Compound & Space group & Case & Theory & Remark & Result & experimental value \\
\hline
In$_{2}$Mg$_{2}$S$_{3}$Te$_{2}$ & P-3m1, trigonal & - & BEEF-vdW & - & bulk modulus K 20 GPa & - \\
tungsten mononitride & Pnma, orthorhombic & - & r2SCAN & - & density of states within about 0.2 eV of the Fermi energy 0.366 states/eV per atom; Hill-averaged shear modulus G$_{H}$ 222.5 GPa; polycrystalline Young's modulus (Hill) 556.6 GPa; Hill-averaged Poisson ratio 0.251; polycrystalline longitudinal sound velocity 6.435 km s⁻¹; shear sound speed (polycrystalline) 3.711 km s⁻¹ & WN (phase not stated): Young's modulus = 390 GPa (single crystal) \\
C$_{22}$H$_{15}$Br$_{2}$O$_{6}$P & P1, triclinic & - & SevenNet-0+D3(BJ) (machine-learned potential) & - & min. optical phonon freq. at Γ (imag. as negative) 17.12 cm^-1 & - \\
Ag2CdSnTe4 & I-42m & - & MGGAC & - & onset of the high-absorption region (α ≥ 10/μm) 1.716 eV; optical reflectivity at a wavelength of 589 nm 24.17 %; real part of the complex refractive index at 589 nm 2.770; absorption index k at 589 nm 0.631; real part of the complex refractive index at 193 nm 1.712; absorption index k at 193 nm 2.012 & - \\
SnPb$_{2}$SSe$_{2}$ & Imm2, orthorhombic & - & HSE06 & - & calculated energy band gap 0.34 eV & - \\
ScSb$_{3}$Se$_{4}$Te$_{2}$ & Cm, monoclinic & - & HSE06+D3 & - & unit-cell parameter a 20.11 angstrom; length of lattice vector b 4.012 angstrom; lattice constant c 7.263 angstrom; calculated density 5.595 g/cm^3; nearest-neighbor distance averaged over all atoms 2.715 angstrom; lattice parameter β (conventional cell) 96.31 ° & - \\
Ca$_{2}$TeF$_{2}$ & P-3m1, trigonal & biaxially strained by -1.5% in the (11-20) plane & LDA & - & calculated energy band gap 1.40 eV & - \\
CoPt$_{6}$Fe$_{5}$ intermetallic & Cmmm, orthorhombic & pressurized to 5 GPa & PBEsol & - & maximum first-shell Co–neighbour separation r$_{max}$ 2.636 angstrom; (V − V$_{0}$)/V$_{0}$ -1.948 % & - \\
La$_{5}$N$_{4}$As & Immm, orthorhombic & - & MS-B86bl & - & calculated energy band gap 0.00 eV & - \\
Ta$_{6}$Mo intermetallic & I4/mmm, tetragonal & pressurized to 3 GPa & r2SCAN & - & (V − V$_{0}$)/V$_{0}$ -1.369 % & - \\
langasite-type Sr$_{3}$Al$_{3}$Si$_{2}$NbO$_{14}$ & - & - & r2SCAN & - & cell volume per atom 12.8 Å³ per atom & - \\
Mn$_{4}$ZnSe$_{2}$Te$_{3}$ & I-4m2, tetragonal & - & HSE06 & - & net magnetic moment μ 2.00 Bohr magnetons per atom & - \\
Tl$_{2}$SnGeP$_{4}$ & Fmm2, orthorhombic & - & PBEsol & - & cell volume per atom 24.5 Å³ per atom & - \\
CuPt-ordered Ga2PAs & R3m & at 1 GPa & CHGNet 0.3.0 (machine-learned potential) & - & cell volume per atom 21.7 Å³ per atom & - \\
germanium(IV) bromide & I-42m, tetragonal & pressurized to 6 GPa & HSE06+BSE & - & binding energy of the lowest zero-momentum exciton 0.746 eV; E$_{X}$ (lowest bright state) 3.221 eV; n(589 nm) with excitonic effects 2.277 & - \\
strontium pyrotantalate & C2/m, monoclinic & - & MS2 & doubtful & m$_{h}$* (harmonic average over directions) 1.718 m_e & - \\
SiSn & I-4, tetragonal & biaxially strained by -0.8% in the (001) plane & LDA & doubtful & electron effective mass 0.12 m_e & - \\
Co$_{2}$Cu$_{3}$ intermetallic & R-3m, rhombohedral & - & rVV10 & - & cell volume per atom 11.7 Å³ per atom & - \\
SnCd$_{3}$Se$_{2}$Te$_{2}$ & P4mm, tetragonal & - & MS0 & doubtful: it includes the strain energy of another functional's geometry & E$_{f}$ -0.34 eV atom⁻¹ & - \\
HfZr$_{3}$Se$_{8}$ (hafnium zirconium selenide) & P-4m2, tetragonal & - & r2SCAN & - & calculated smallest valence-to-conduction band gap at the same k-point 0.716 eV & - \\
Al$_{4}$Ga$_{4}$P$_{5}$As$_{3}$ & Pmm2, orthorhombic & - & PBEsol & - & m$_{h}$* (harmonic average over directions) 0.235 m_e; Hill-averaged shear modulus G$_{H}$ 46.04 GPa; polycrystalline Young's modulus (Hill) 116.0 GPa; median optical excitation energy 4.278 eV; Hill-averaged Poisson ratio 0.259 & - \\
ZrNiGe4 & P4/mmm & +2% biaxial strain in the (001) plane & r2SCAN & - & density of states within about 0.2 eV of the Fermi energy 0.415 states/eV per atom; elastic strain energy 5.777 meV/atom; mean in-plane normal stress in the tension-positive convention 2.460 GPa & - \\
NbWGe (niobium tungsten germanide) & P4/nmm, tetragonal & - & r2SCAN & - & density of states within about 0.2 eV of the Fermi energy 0.652 states/eV per atom & - \\
La2CuO4 & Cmce & -3% biaxial strain in the (001) plane & SevenNet-l3i5 (machine-learned potential) & - & elastic strain energy 14.14 meV/atom; mean in-plane normal stress in the tension-positive convention -5.473 GPa & - \\